Crystal & Symmetry & System & Functional & Remark & Result \\
\hline
cubic Mo & Im$\bar{3}$m & (112)[$\bar{1}$$\bar{1}$1] shear at a constant hydrostatic pressure of 8 GPa, other stress components relaxed, stress and strain relative to the hydrostatic state & r²SCAN & - & volume change (at 19.2% shear strain) 1.2 %; volume change (at 21% shear strain) 1.3 % \\
GaAs & F$\bar{4}$3m & ordered alloy with Cd substituting for 1 of 8 Ga atoms, electrically neutral F$\bar{4}$3m cell of Ga$_7$CdAs$_8$, tensile test along [111], fully relaxed apart from the imposed strain & r²SCAN & - & volume change (at 15% tensile strain) 9.8 %; volume change (at 16.2% tensile strain) 10.9 %; volume change (at 17.5% tensile strain) 12.0 % \\
hexagonal TaN & P$\bar{6}$m2 & WC-type, (10$\bar{1}$0)[0001] shear, other stress components relaxed & r²SCAN & - & volume change (at 15.4% shear strain) 2.2 %; volume change (at 17.5% shear strain) 2.8 %; volume change (at 21% shear strain) 3.8 % \\
cubic AuAl$_2$ & Fm$\bar{3}$m & CaF2-type, under pure shear stress on (001) along [100] & r²SCAN & the structure may change to another form before the highest stress & volume change (at 26.2% shear strain) -3.0 %; volume change (at 28% shear strain) -3.2 % \\
cubic Ge & Fd$\bar{3}$m & under uniaxial tension along [111], all other stress components relaxed & r²SCAN & - & volume change (at 15% tensile strain) 12.3 %; volume change (at 17.5% tensile strain) 14.4 %; volume change (at 20% tensile strain) 16.5 %; volume change (at 22.5% tensile strain) 19.5 % \\
tetragonal TaAl$_3$ & I4/mmm & D022 structure, in tension along [110], other stresses relaxed & r²SCAN & - & volume change (at 1% tensile strain) 0.7 %; volume change (at 2.5% tensile strain) 1.8 %; volume change (at 5% tensile strain) 3.6 %; volume change (at 7.5% tensile strain) 5.4 %; volume change (at 10% tensile strain) 7.1 %; volume change (at 12.5% tensile strain) 8.8 % \\
AlN & P6$_3$mc & ordered alloy with Si substituting for 1 of 8 Al atoms, wurtzite-type, uncharged Al$_7$SiN$_8$ cell in space group P3m1, [0001] tensile loading with all other stresses relaxed to zero & r²SCAN & run without spin, though a magnetic state lies lower at the highest stress & volume change (at 1% tensile strain) 0.5 %; volume change (at 2.5% tensile strain) 1.3 %; volume change (at 5% tensile strain) 2.9 %; volume change (at 7.5% tensile strain) 4.6 %; volume change (at 10% tensile strain) 6.6 %; volume change (at 12.5% tensile strain) 8.4 % \\
hexagonal Ru & P6$_3$/mmc & under uniaxial tension along [10$\bar{1}$1], all other stress components relaxed & r²SCAN & - & volume change (at 1% tensile strain) 0.5 %; volume change (at 2.5% tensile strain) 1.3 %; volume change (at 5% tensile strain) 2.5 %; volume change (at 7.5% tensile strain) 3.7 %; volume change (at 8.8% tensile strain) 4.1 %; volume change (at 10% tensile strain) 4.5 % \\